Computed values

With rVV10, we obtain for wolframite-type MgWO4 ((001)-plane biaxial strain: -2%) a calculated direct band gap of 3.545 eV. In the lab, unstrained MgWO4 (wolframite, P2/c) shows a band gap of 4.06 eV (direct, optical absorption).

With DD-PBE0, we obtain for Cs3Au3P2 (R-3m) (uniaxial strain ∥ [11-20]: +0.75%) a calculated direct band gap of 2.056 eV.

With PBEsol, we obtain for MoN (P6_3/mmc) (+1% strain along the [0001] axis, no transverse cell relaxation) an electronic density of states near the Fermi level (within about 0.2 eV) of 0.380 states/eV per atom, an E_strain of 2.430 meV per atom and a uniaxial normal stress (compression negative) of 7.910 GPa.

Calculations on NbNiCd (F-43m) with LDA yield an atomic volume of 17 Å³/atom.

With PBEsol, we obtain for KLiSe (P4/nmm) a B_0 of 27 GPa.

With HISS, we obtain for Ba2PdCuP2 (P-6m2) an atomic volume of 24 Å³/atom.

Calculations on AuSn2 (R-3m) (+0.75% shear strain between [11-20] and [0001]) with HSE06 yield a calculated energy gap of 0.0 eV. Experiment gives unstrained AuSn2 (Pbca) a band gap of 0 eV (a metal, no gap).

With r²SCAN0, we obtain for Mg3SnO (Pm-3m) an atomic volume of 16 Å³/atom.

Calculations on Mg2CdSnS4 (R3m) (lattice fixed to that of Mg2CdZnS4) with r²SCAN+SOC yield a calculated energy gap of 0.8 eV.

Calculations on TaMoAu (Cmmm) with PBEsol yield a transverse elastic wave velocity in the polycrystal of 1.990 km s⁻¹ and an elastic Debye temperature θ_D of 262.9 K.

With HSE06, we obtain for Mo5Ir (Cmmm) an atomic volume of 15 Å³/atom.

With r²SCAN, we obtain for LuCuGa (P6_3/mmc) a formation energy from the elements of -0.5 eV per atom.

With r²SCAN, we obtain for Ba2SrCaAu (P4/mmm) a phonon-limited basal-plane resistivity at 300 K of 37.54 μΩ-cm, an e-ph resistivity at 300 K (I ∥ c) of 44.32 μΩ-cm, an electron-phonon mass enhancement parameter λ of 0.194 and an average distance an electron travels between collisions at 300 K of 10.97 nm.

Calculations on InNbCu4 (F-43m) with PBEsol+SOC (remark: doubtful: a missing or small moment may come from starting with too little spin, or none) yield an electronic density of states near the Fermi level (within about 0.2 eV) of 1.207 states/eV per atom and a maximum spin magnetic moment on a single atom of 0.003 μ_B.

With r²SCAN, we obtain for Mg2NbO3 (C2/m) a ⟨d_NN⟩ (Nb site, 6-fold coordination) of 2.245 Å.

With HSE06+D3(BJ), we obtain for PO2 (Im-3) a calculated direct band gap of 5.002 eV.

Calculations on BaNiF6 (R-3) with DD-RSH-CAM yield a calculated energy gap of 7.8 eV.

With HSE06, we obtain for LiCd2GaTe4 (I-42m) a calculated direct band gap of 2.075 eV.

Calculations on ZrTa2AlC2 (P6_3/mmc) with PBEsol yield an electronic density of states near the Fermi level (within about 0.4 eV) of 0.276 states/eV per atom, a Voigt–Reuss–Hill shear modulus of 142.8 GPa, an aggregate Young's modulus Y (VRH) of 349.0 GPa, an elastic stiffness constant C11 of 388.9 GPa, an elastic stiffness constant C12 of 117.3 GPa and an elastic stiffness constant C13 of 129.2 GPa.

Calculations on MgNiCuZn (F-43m) (under 10 GPa) with HSE06 (remark: without LO-TO splitting) yield a highest optical phonon frequency at Γ of 335 cm^-1.

With PBEsol, we obtain for MgV2S4 (C2/m) an elastic Debye temperature θ_D of 490.4 K.

With r²SCAN, we obtain for Cd4Zn2Se2Te3S (P1) an atomic volume of 29 Å³/atom.

Calculations on Cd2SeTe (P-4m2) with r²SCAN (remark: doubtful) yield an average high-frequency dielectric constant of 7.162 and a n_avg (long-wavelength limit, mean over directions) of 2.676.

Calculations on ordered AsSeI0.25Br0.75 (Cm) with HSE06+D3(BJ) yield a calculated energy gap of 1.6 eV.